- Ga4Al2P3Sb3 (P-4m2): GW (G0W0 from PBE) theoretical lowest direct band-gap energy E_dir 0.850 eV
- Cu2GeSe3 (Cm, monoclinic): DFT-PBEsol density 5.621 g cm⁻³, avg. NN distance rNN 2.371 Å, cell length a 6.870 Å, length of lattice vector b 11.81 Å, unit-cell parameter c 6.756 Å, lattice parameter β (conventional cell) 109.7 deg [measured: Cu2GeSe3 (tetragonal): density = 5.57 g/cm³ (300 K)]
- SrRuO3 (Imma, orthorhombic), +1.5% biaxial strain in the (001) plane: DFT (LDA) net magnetic moment μ 0.31 μB per atom [measured: unstrained SrRuO3 (perovskite): saturation moment per atom = 0.32 μB (approximate, ground state)]
- SiC (P3m1, trigonal), +2% uniaxial strain along [0001]: EDIP (force field) energy relative to the unstrained structure 5.204 meV atom⁻¹, uniaxial stress σ (positive in tension) 8.063 GPa
- Cd4S2SeTe (P3m1, trigonal), +1.2% shear strain between [0001] and [1-100]: DFT-PBEsol avg. NN distance rNN 2.577 Å, shortest Se–X distance (X in the first shell) 2.628 Å, distance from selenium to the furthest atom in its first coordination sphere 2.645 Å
- Li5Cl4Br (R-3m): r²SCAN+D4 me* 0.49 mₑ
- TiMoRu2 (P4/mmm, tetragonal): PET-OMat-S (machine-learned potential) stiffness matrix element C44 121.2 GPa, Poisson's ratio (Voigt–Reuss–Hill average) 0.305, aggregate compressional wave velocity VP 6.221 km/s, speed of sound (shear waves, polycrystal) 3.294 km/s, θD from the mean sound velocity 447.3 K
- CdIn2Se4 (I-4m2): DFT-PBE density 5.978 g cm⁻³, avg. NN distance rNN 2.703 Å, cell length a 5.738 Å, unit-cell parameter c 11.10 Å, shortest interatomic distance involving In 2.662 Å [measured: CdIn2Se4 (P-42m): density = 5.54 g/cm³ (direct experimental density, not x-ray)]
- NbSiCSn (P3m1, trigonal): rev-vdW-DF2 theoretical bandgap 0.00 eV
- LaSb2 (Cmce, orthorhombic), +1.2% biaxial strain in the (001) plane: PET-OMat-S (machine-learned potential) energy relative to the unstrained structure 3.048 meV atom⁻¹, average in-plane stress (σxx + σyy)/2 (tensile > 0) 1.290 GPa
- spinel CoNi2S4 (Fd-3m), at 8 GPa: DFT-PBEsol density of electronic states g(E) within roughly 0.4 eV on either side of the Fermi level 0.460 states/eV per atom
- ScHO2 (P63/mmc): r²SCAN+D3(BJ) theoretical bandgap 4.22 eV